First-principles data

With HSE06 ΔSCF on r2SCAN+rVV10 geometries, we obtain for a surface Al atom (bonded to 5 O; 1.4 Å below the adsorbate-free surface's top heavy atom) beside intact adsorbed TaCl5 on hydroxylated α-Al2O3(0001), with 15.3 bridging OH per nm² (coverage 0.73 per nm²) (remark: its lab check passed, but had no case like this; its calibration, in a metal, may not carry over; a bond of the surface opens) a BE(Al 2p3/2) relative to E_vac of the surface prior to adsorption (single-line experimental calibration) of 77.89 eV.